{"formula": "Ir thermal ALD on Ir(111) with IrH(CO)₄ as the precursor and H₂O₂ as the co-reactant", "case": "doses: 10 Pa for 2 s then 100 Pa for 10 s, with 5 s purges", "xc": "a mean-field microkinetic model on r²SCAN+rVV10//rev-vdW-DF2 (worse than guessing on published processes)", "remark": "this model missed its lab check; the model has no sink for the precursor's carbon, so any that stays limits growth; unlimited, CVD-like growth from an endless supply of gas", "net Ir growth per cycle at 200 °C [atoms/nm²]": 310, "net Ir growth per cycle at 300 °C [atoms/nm²]": 34000, "net Ir growth per cycle at 400 °C [atoms/nm²]": 120000}
{"formula": "thermal ALD of IrSi on Si-terminated IrSi(011) (b < a < c) using Ir(acac)(CO)₂ followed by SiH₂Cl₂", "case": "doses: 10 Pa for 2 s then 100 Pa for 10 s, with 5 s purges, acac: acetylacetonate", "xc": "a mean-field microkinetic model on r²SCAN+rVV10//rev-vdW-DF2 (worse than guessing on published processes)", "remark": "this model missed its lab check; growth from the precursor alone may be false; the precursor already loosens a ligand as it lands; the model has no sink for the precursor's carbon, so any that stays limits growth; some by-products' volatility is assumed; saturation is unsure, as dense layers rebuild the surface; self-limited growth, with solid SiO2 favoured", "net Ir growth per cycle at 300 °C [atoms/nm²]": 1.0, "net Si growth per cycle at 300 °C [atoms/nm²]": 1.0}